Compound	Case	Method	Remark	Distance between O and the closest Ir atom [angstrom]
transition state for O diffusion into Si-terminated IrSi(011)	axes b < a < c, the most weakly bound atom of an adsorbed layer of 5.1 O atoms/nm² (4 per cell), with the others left on the surface, between its most stable site up to 2.15 Å deep and that 2.15 to 4.3 Å deep	rev-vdW-DF2	the layer reconstructs the surface, and other reconstructions may be lower; a whole plane shifted sideways, so it may depend on the slab's size; the saddle leads to a state with a displaced host atom; the saddle leads to a state with another adatom moved	2.11